Simulation summary

Compound  Case  Functional  Remark  Result
aqueous oxidation of the Si-Si bond of SiH3-SiH3 (a cluster model of silicon) by H2O2 with F⁻  3 further explicit waters, etchant at 1 mol/L, its parts already together, an alternative to the lowest path found, multistep oxidation  DLPNO-CCSD(T)/CBS//B3LYP-D4 plus ωB97M-V/SMD solvation  this method missed its lab check  Δ‡G at 25 °C (greatest increase from the reactants or any preceding local minimum) 99.4 kJ/mol
water-induced Si–Si bond scission in the SiH₂(OH)-Si(OH)₃ cluster model of silicon in aqueous solution  associative mechanism, in pure water, 3 extra water molecules treated explicitly  ωB97M-V/SMD//B3LYP-D4  this method missed its lab check  Δ‡G at 25 °C (greatest increase from the reactants or any preceding local minimum) 109.1 kJ/mol; decadic logarithm of the Eyring–Polanyi rate per bond in s⁻¹ at 25 °C in neat water -6.3
aqueous cleavage of the P-O bond of [P(O)(OH)2-OP(O)2(OH)]⁻ by water  extra explicit H2O: 3, medium: pure water, mechanism: direct with no adduct  ωB97M-V/SMD//B3LYP-D4  this method missed its lab check  Δ‡G at 25 °C (greatest increase from the reactants or any preceding local minimum) 118.4 kJ/mol; decadic logarithm of the Eyring–Polanyi rate per bond in s⁻¹ at 25 °C in neat water -8.0
Si–C bond-breaking reaction of Si(CH₂SiH₃)(OH)₂-CH₂SiH₃ (a cluster modeling SiC or SiCO) with F⁻ in water  associative attack at 1 molar etchant, with 3 more water molecules included explicitly  ωB97M-V/C-PCM//B3LYP-D4  this method missed its lab check  Δ‡G at 25 °C (greatest increase from the reactants or any preceding local minimum) 133.0 kJ/mol; per-bond log10 TST rate (rate in s⁻¹) for 1 M etchant at T = 25 °C -10.5
aqueous-phase scission of the indium–oxygen bond in In(OH)F(H₂O)-OIn(OH)₂(H₂O) (a molecular model for In₂O₃) by H₂O₂ (whose oxygen–oxygen bond stays intact)  explicit solvation by 3 further H2O, 1 mol dm⁻³ etchant, mechanism in which the metal first coordinates the new ligand  LC-ωPBE-D3(BJ)/SMD//B3LYP-D4  this method missed its lab check; the metal has fewer neighbors than in many solids, so may react far more easily than its film; the metal may hold too few waters; ωB97M-V's barriers on metals are below measured ones; forms with a further bridge, which can be much lower, were left out  Δ‡G at 25 °C (greatest increase from the reactants or any preceding local minimum) 51.9 kJ/mol; per-bond log10 TST rate (rate in s⁻¹) for 1 M etchant at T = 25 °C 3.7
water-induced Si–Si bond scission in the Si(OH)₃-SiH₃ cluster model of silicon in aqueous solution  alternative associative route rather than the lowest found, in neat water with 3 additional explicit waters  DLPNO-CCSD(T)/CBS//B3LYP-D4 plus ωB97M-V/SMD solvation  this method missed its lab check  Δ‡G at 25 °C (greatest increase from the reactants or any preceding local minimum) 117.1 kJ/mol
wet chemical oxidation of the Si-Si bond of SiH₂(OH)-Si(SiH₃)₃ (Si cluster model) with aqueous H₂O₂  multistep oxidation in 1 M etchant with 3 extra explicit solvent waters  r²SCAN-D4/SMD//B3LYP-D4  this method missed its lab check  Δ‡G at 25 °C (greatest increase from the reactants or any preceding local minimum) 56.0 kJ/mol; per-bond log10 TST rate (rate in s⁻¹) for 1 M etchant at T = 25 °C 3.0
aqueous cleavage of the Si-O bond of Si(OH)2-O in the ring Si(OH)2O(SiH2O)4 (a cluster model of SiO2) by water  alternative associative route rather than the lowest found, in neat water with 3 additional explicit waters  ωB97M-V/C-PCM//B3LYP-D4  this method missed its lab check  Δ‡G at 25 °C (greatest increase from the reactants or any preceding local minimum) 90.7 kJ/mol
the aqueous cleavage of the Si-O bond of Si(OH)3-OTi(OH)3 (a cluster model of a silicate of Ti) by water (helped by H3PO4)  3 further explicit waters, etchant at 1 mol/L, associative path  ωB97M-V/SMD//B3LYP-D4  this method missed its lab check; the metal has fewer neighbors than in many solids, so may react far more easily than its film; the metal may hold too few waters; forms with a further bridge, which can be much lower, were left out  Δ‡G at 25 °C (greatest increase from the reactants or any preceding local minimum) 86.5 kJ/mol; per-bond log10 TST rate (rate in s⁻¹) for 1 M etchant at T = 25 °C -2.4
splitting of the germanium model compound GeH₂(GeH₃)-GeH₃ at the Ge-Ge bond by the OH⁻ anion in water  microsolvated by 3 additional H2O, c(etchant) = 1 mol/L, direct path without an adduct  r²SCAN-D4/SMD//B3LYP-D4  this method missed its lab check; ωB97M-V's barriers for Ge and SiGe are far above those from measured etch rates  Δ‡G at 25 °C (greatest increase from the reactants or any preceding local minimum) 94.8 kJ/mol; per-bond log10 TST rate (rate in s⁻¹) for 1 M etchant at T = 25 °C -3.8
cleavage of the Ga–As bond by aqueous OH⁻ in the Ga(OH)₂(H₂O)-AsH₂ cluster model of GaAs  4 additional explicit water molecules, 1 M etchant, hydrolysis  r²SCAN-D4/SMD//B3LYP-D4  this method missed its lab check; rough, as its top isn't a saddle; the metal has fewer neighbors than in many solids, so may react far more easily than its film; the metal may hold too few waters; ωB97M-V's barriers on metals are below measured ones  Δ‡G at 25 °C (greatest increase from the reactants or any preceding local minimum) 81.5 kJ/mol; per-bond log10 TST rate (rate in s⁻¹) for 1 M etchant at T = 25 °C -1.5
cleavage of the Si–O bond in Si(CH₃)(OH)₂-OSiH₃, a molecular model of low-k organosilicate glass, by the OH⁻ ion in water  associative attack at 1 molar etchant, with 3 more water molecules included explicitly  ωB97M-V/C-PCM//B3LYP-D4  this method missed its lab check  Δ‡G at 25 °C (greatest increase from the reactants or any preceding local minimum) 57.1 kJ/mol; per-bond log10 TST rate (rate in s⁻¹) for 1 M etchant at T = 25 °C 2.8
aqueous cleavage of the Si-O bond of Si(CH3)3-OSi(OH)3 (a cluster model of a silylated oxide or low-k film) by water (helped by H2PO4⁻)  microsolvated by 3 additional H2O, c(etchant) = 1 mol/L, direct path without an adduct  PBE0-D3(BJ)/SMD//B3LYP-D4  this method missed its lab check  Δ‡G at 25 °C (greatest increase from the reactants or any preceding local minimum) 111.9 kJ/mol; per-bond log10 TST rate (rate in s⁻¹) for 1 M etchant at T = 25 °C -6.8
the aqueous cleavage of the In-N bond of In(OH)2(H2O)-NHIn(OH)2(H2O) (a cluster model of InN) by HCl  3 further explicit waters, etchant at 1 mol/L, its parts already together, a path on which the metal first binds the new group  PBE0-D3(BJ)/SMD//B3LYP-D4  this method missed its lab check; the metal has fewer neighbors than in many solids, so may react far more easily than its film; the metal may hold too few waters; ωB97M-V's barriers on metals are below measured ones; forms with a further bridge, which can be much lower, were left out  Δ‡G at 25 °C (greatest increase from the reactants or any preceding local minimum) 54.4 kJ/mol; decadic logarithm of the Eyring–Polanyi rate per bond in s⁻¹ at 25 °C with the pre-formed etchant complex at 1 mol dm⁻³ 3.3
the aqueous cleavage of the Si-Si bond of Si(SiH3)(OH)2-SiH3 (a cluster model of silicon) by acid hydrolysis with H3O⁺  3 further explicit waters, etchant at 1 mol/L, an alternative to the lowest path found, associative path  DLPNO-CCSD(T)/CBS//B3LYP-D4 plus ωB97M-V/SMD solvation  this method missed its lab check; probably too high, as the hydronium must stay beside the bond  Δ‡G at 25 °C (greatest increase from the reactants or any preceding local minimum) 161.0 kJ/mol
SiGe cluster model SiH(GeH₃)F-H undergoing Si-H oxidation by aqueous HO₂⁻  multistep oxidation in 1 M etchant with 3 extra explicit solvent waters  ωB97M-V/C-PCM//B3LYP-D4  this method missed its lab check; probably too high, as this functional overestimates saddles with a long O-O bond  Δ‡G at 25 °C (greatest increase from the reactants or any preceding local minimum) 78.2 kJ/mol; per-bond log10 TST rate (rate in s⁻¹) for 1 M etchant at T = 25 °C -0.9
aqueous cleavage of the Hf-O bond of Hf(OH)3-OZr(OH)3 (a cluster model of doped or mixed HfO2) by OH⁻  3 additional explicit water molecules, 1 M etchant, hydrolysis  ωB97M-V/C-PCM//B3LYP-D4  this method missed its lab check; the metal has fewer neighbors than in many solids, so may react far more easily than its film; the metal may hold too few waters; ωB97M-V's barriers on metals are below measured ones; forms with a further bridge, which can be much lower, were left out  Δ‡G at 25 °C (greatest increase from the reactants or any preceding local minimum) 64.0 kJ/mol; per-bond log10 TST rate (rate in s⁻¹) for 1 M etchant at T = 25 °C 1.6
aqueous cleavage of the Si-O bond of Si(OH)-O at a corner of the cube Si8O12, whose other corners bear H (a cluster model of SiO2) by water  alternative associative route rather than the lowest found, in neat water with 3 additional explicit waters  PBE0-D3(BJ)/SMD//B3LYP-D4  this method missed its lab check  Δ‡G at 25 °C (greatest increase from the reactants or any preceding local minimum) 100.5 kJ/mol
aqueous cleavage of the Ge-F bond of [GeF5-F]²⁻ by acid hydrolysis with H3O⁺  reactants plus 3 explicit H2O, etchant conc. 1 M, dissociative mechanism  PBE0-D3(BJ)/SMD//B3LYP-D4  this method missed its lab check  Δ‡G at 25 °C (greatest increase from the reactants or any preceding local minimum) 59.8 kJ/mol; per-bond log10 TST rate (rate in s⁻¹) for 1 M etchant at T = 25 °C 2.3
neutral Si–Ge bond hydrolysis in SiH₂(GeH₃)–GeH₃ (SiGe cluster model) in water  +3 explicit H2O, pure H2O, direct, no adduct, not the lowest path found  PBE0-D3(BJ)/SMD//B3LYP-D4  this method missed its lab check; rough, as a constrained structure stands in for a saddle; ωB97M-V's barriers for Ge and SiGe are far above those from measured etch rates  Δ‡G at 25 °C (greatest increase from the reactants or any preceding local minimum) 123.4 kJ/mol
aqueous Si(OH)₃-OSi(OH)₃ + F⁻ reaction (Si–O cleavage, SiO₂ cluster model)  associative attack at 1 molar etchant, with 3 more water molecules included explicitly  LC-ωPBE-D3(BJ)/SMD//B3LYP-D4  this method missed its lab check  Δ‡G at 25 °C (greatest increase from the reactants or any preceding local minimum) 63.0 kJ/mol; per-bond log10 TST rate (rate in s⁻¹) for 1 M etchant at T = 25 °C 1.8
Si-Si bond cleavage in Si(SiH₃)₂(OH)-SiH₃ (a cluster model of silicon) by HF₂⁻ in aqueous solution  associative attack at 1 molar etchant, with 4 more water molecules included explicitly  PBE0-D3(BJ)/SMD//B3LYP-D4  this method missed its lab check  Δ‡G at 25 °C (greatest increase from the reactants or any preceding local minimum) 76.5 kJ/mol; per-bond log10 TST rate (rate in s⁻¹) for 1 M etchant at T = 25 °C -0.6
breaking of the silicon-silicon bond in SiH(SiH₃)(OH)-SiH₃ (a molecular model of silicon) by H₃PO₄ under aqueous conditions  microsolvated by 3 additional H2O, c(etchant) = 1 mol/L, direct path without an adduct  LC-ωPBE-D3(BJ)/SMD//B3LYP-D4  this method missed its lab check  Δ‡G at 25 °C (greatest increase from the reactants or any preceding local minimum) 120.7 kJ/mol; per-bond log10 TST rate (rate in s⁻¹) for 1 M etchant at T = 25 °C -8.4
HF-assisted reaction of H2O with Si(SiH₃)₃-H (Si cluster model) that breaks the Si–H bond in aqueous solution  associative attack at 1 molar etchant, with 3 more water molecules included explicitly  PBE0-D3(BJ)/SMD//B3LYP-D4  this method missed its lab check  Δ‡G at 25 °C (greatest increase from the reactants or any preceding local minimum) 129.4 kJ/mol; per-bond log10 TST rate (rate in s⁻¹) for 1 M etchant at T = 25 °C -9.9
aqueous reaction of HF with Si(NH₂)₂F–NHSiH₃ (a molecular model of silicon nitride) to cleave the Si–N linkage  2 additional explicit H₂O, etchant at 1 mol L⁻¹, alternative pathway (associative) rather than the lowest found  LC-ωPBE-D3(BJ)/SMD//B3LYP-D4  this method missed its lab check; the vibrations don't confirm a saddle; ωB97M-V's Si-N barriers are far below those from measured etch rates  Δ‡G at 25 °C (greatest increase from the reactants or any preceding local minimum) 54.6 kJ/mol
Si–N bond-breaking reaction between NH₂O⁻ and a cluster mimicking silicon nitride (Si(NHSiH₃)₂(OH)-NHSiH₃) under aqueous conditions  associative attack at 1 molar etchant, with 3 more water molecules included explicitly  ωB97M-V/SMD//B3LYP-D4  this method missed its lab check; ωB97M-V's Si-N barriers are far below those from measured etch rates  Δ‡G at 25 °C (greatest increase from the reactants or any preceding local minimum) 48.9 kJ/mol; per-bond log10 TST rate (rate in s⁻¹) for 1 M etchant at T = 25 °C 4.2; dilute-limit log k at 25 °C (k = second-order Eyring rate constant per bond in M⁻¹ s⁻¹) 7.0
Si-N bond breaking in silicon nitride (modeled by the cluster Si(NH₂)₂F-NHSiH₃) by H2O with assistance from F⁻ in aqueous solution  associative pathway, second alternative to the lowest one located, 3 additional explicit waters, etchant concentration 1 mol/L  ωB97M-V/SMD//B3LYP-D4  this method missed its lab check; ωB97M-V's Si-N barriers are far below those from measured etch rates  Δ‡G at 25 °C (greatest increase from the reactants or any preceding local minimum) 75.9 kJ/mol
Si(OH)₃-NH₂ + H₃O⁺ acid hydrolysis reaction in water (Si–N cleavage, silicon nitride cluster model)  1 further explicit water, etchant at 1 mol/L, associative path  ωB97M-V/SMD//B3LYP-D4  this method missed its lab check; with so few waters the separated reactants lie too high, so the etchant seems too reactive; ωB97M-V's Si-N barriers are far below those from measured etch rates  Δ‡G at 25 °C (greatest increase from the reactants or any preceding local minimum) 36.1 kJ/mol; per-bond log10 TST rate (rate in s⁻¹) for 1 M etchant at T = 25 °C 6.5
F⁻-induced scission of the Al–O bond of Al(OH)₂(H₂O)-OSi(OH)₃ (a model cluster for Al silicate) in water  explicit solvation by 3 further H2O, 1 mol dm⁻³ etchant, mechanism in which the metal first coordinates the new ligand  PBE0-D3(BJ)/SMD//B3LYP-D4  this method missed its lab check; the metal has fewer neighbors than in many solids, so may react far more easily than its film; the metal may hold too few waters; ωB97M-V's barriers on metals are below measured ones; forms with a further bridge, which can be much lower, were left out  Δ‡G at 25 °C (greatest increase from the reactants or any preceding local minimum) 65.2 kJ/mol; per-bond log10 TST rate (rate in s⁻¹) for 1 M etchant at T = 25 °C 1.4
the aqueous cleavage of the Si-Si bond of SiF-Si across the dimer of a nine-atom cage cut from Si(100) and capped with H (a cluster model of silicon) by HF  3 further explicit waters, etchant at 1 mol/L, associative path  LC-ωPBE-D3(BJ)/SMD//B3LYP-D4  this method missed its lab check  Δ‡G at 25 °C (greatest increase from the reactants or any preceding local minimum) 87.7 kJ/mol; per-bond log10 TST rate (rate in s⁻¹) for 1 M etchant at T = 25 °C -2.6
cleavage of the Si–O bond by aqueous HF₂⁻ in the Si(OSiH₃)₂(OH)-OH cluster model of SiO₂  associative attack at 1 molar etchant, with 3 more water molecules included explicitly  r²SCAN-D4/SMD//B3LYP-D4  this method missed its lab check  Δ‡G at 25 °C (greatest increase from the reactants or any preceding local minimum) 44.8 kJ/mol; per-bond log10 TST rate (rate in s⁻¹) for 1 M etchant at T = 25 °C 4.9
aqueous cleavage of the Ge-Ge bond of GeH3-GeH3 (a cluster model of germanium) by water  extra explicit H2O: 3, medium: pure water, mechanism: direct with no adduct  ωB97M-V/SMD//B3LYP-D4  this method missed its lab check; rough, as its top isn't a saddle; ωB97M-V's barriers for Ge and SiGe are far above those from measured etch rates  Δ‡G at 25 °C (greatest increase from the reactants or any preceding local minimum) 165.8 kJ/mol; decadic logarithm of the Eyring–Polanyi rate per bond in s⁻¹ at 25 °C in neat water -16.3